formula & case & theory & remark & sole stable charge state within the GaN band gap [e] \\
\hline
O vacancy with added NH near the interface of Al2O3 on GaN(0001) & 0.8 Å into the amorphous Al2O3 from interface 1, the Ga face, (0001), of GaN against Al2O3 & TASK & one site in one model; shallow levels aren't counted & 0.00 \\
near-interface O vacancy complexed with 2 F atoms at HfO2/GaN(0001) & 0.8 Å into the amorphous HfO2 from interface 1, the Ga face, (0001), of GaN against HfO2 & r2SCAN & one site in one model; shallow levels aren't counted; includes a wider rearrangement of the stack & 0.00 \\
N dangling bond back-bonded to two Si with H added, near the interface of Si3N4 with the polar faces of GaN & 3.3 Å into the amorphous Si3N4 from interface 1, the Ga face, (0001), of GaN against Si3N4 & HISS & one site in one model; shallow levels aren't counted; a lower structure may be missing; a form with H as a separate proton is probably lower & 0.00 \\
interstitial H in the near-interface region of the SiO2/GaN(1-100) system & 4.6 Å into the amorphous SiO2 from interface 1, bonded to 1 O at charge +1, bonded to 1 Si at charge -1 & r2SCAN & one site in one model; shallow levels aren't counted; its depth differs with its charge & 1 \\